Simulation summary

| crystal | space group | system | theory | result |
|---|---|---|---|---|
| SnSi₁₁ | Cm, No. 8 | uniaxial [001] strain of -2.25%, laterally clamped | PBE0@PBE | calculated Eg (direct) 1.651 eV |
| BaSr₂Ru₃O₉ | Cmmm, No. 65 | -3% isotropic strain within the (100) plane | PBE | DOS within ~0.4 eV of EF 0.585 states/eV per atom; spin polarisation near the Fermi level -2.46 %; strain energy 21.88 meV per atom; mean biaxial stress (tension positive) -9.290 GPa |